Simulation summary

| compound | space group | system | functional | remark | result |
|---|---|---|---|---|---|
| orthorhombic BaCl<sub>2</sub> | - | neutral Ba vacancy, 24-atom simulation cell | DFT-LDA | doubtful: the moment doesn't fit the electron count, so bands are partly filled on this k-mesh | net magnetic moment of the simulation cell (spin only) 0.638 μ_B; maximum site-projected spin moment 0.155 μ_B |
| rhombohedral ordered MgGe<sub>0.5</sub>Si<sub>0.5</sub>O<sub>3</sub> | R3 | neutral antisite Mg on the Ge sublattice, 40-atom simulation cell | r2SCAN+rVV10 | - | net magnetic moment of the simulation cell (spin only) 2 μ_B; maximum site-projected spin moment 0.167 μ_B |
| magnesite (CMgO<sub>3</sub>) | R-3c | Mg-site Co, 1 in every 8 substituted | r2SCAN meta-GGA | - | net magnetic moment of the simulation cell (spin only) 3 μ_B; maximum site-projected spin moment 2.710 μ_B |
| rhombohedral ordered Ga<sub>0.5</sub>Al<sub>0.5</sub>P | R3m | neutral Al vacancy, 28-atom simulation cell | DFT (PBEsol) | doubtful: the moment doesn't fit the electron count, so bands are partly filled on this k-mesh | net magnetic moment of the simulation cell (spin only) 1.222 μ_B; maximum site-projected spin moment 0.189 μ_B |
| tetragonal Cl<sub>4</sub>NRe | I4 | neutral N vacancy, 24-atom simulation cell | rev-vdW-DF2 | doubtful | net magnetic moment of the simulation cell (spin only) 2.989 μ_B |
| monoclinic CoF<sub>4</sub>Li | P2<sub>1</sub>/c | neutral F vacancy (3-fold site), 36-atom simulation cell | DFT (PBE) | not the ground state; doubtful | net magnetic moment of the simulation cell (spin only) 19 μ_B |
| cubic ordered Sc<sub>0.75</sub>Al<sub>0.25</sub>N | Pm-3m | neutral N vacancy (next to 2 Al and 4 Sc), 32-atom simulation cell | vdW-DF-cx | doubtful | net magnetic moment of the simulation cell (spin only) 0.169 μ_B; maximum site-projected spin moment 0.015 μ_B |
| monoclinic BiO<sub>5</sub>P | Cc | Bi-site Ge, 1 in every 6 substituted | DFT (PBE) | - | net magnetic moment of the simulation cell (spin only) 1 μ_B; maximum site-projected spin moment 0.094 μ_B |